Calculated properties

A random mixed crystal of LuVₓCr₁₋ₓO₃ (x = 0.75) (Pnma, #62) was studied in r²SCAN+U, where its volume equals 11 Å³/atom.
Within r²SCAN+rVV10, TlBr₃ (C2/m, #12) is found to have a volume of 32 Å³/atom.
Within r2SCAN meta-GGA, a random mixed crystal of ZnSiₓGe₁₋ₓN₂ (x = 0.375) (Pna2₁, #33) is found to have a volume of 11 Å³/atom.
Within r2SCAN meta-GGA, a random mixed crystal of BₓRu₁₋ₓAs (x = 0.933) (F-43m, #216) is found to have a volume of 14 Å³/atom.